Simulation summary

1. Al$_{4}$Ni$_{2}$CoIr in R$\bar{3}$m, neutral Ir vacancy defect (VIr), 32-atom cell, from the pure elements: MACE-MPA-0 (machine-learned potential) formation energy 1.72 eV
2. Pt2Pd9Ag in P4/mmm, neutral Pt vacancy, 24-atom cell, from the pure elements: PBEsol formation energy 1.45 eV